Calculations on Ni4Pd11ZnSe2 [P4/mmm] with DFT (r2SCAN) yield an E_f of -0.14 eV per atom.
Calculations on CdSn2As [P-3m1] with r2SCAN+rVV10 yield a ρ of 5.81 g/cc, an E_hull (compound itself excluded from the hull) of 20 meV/atom, an E_coh of 2.90 eV per atom and a DOS at E_F of 0.05 per eV per atom.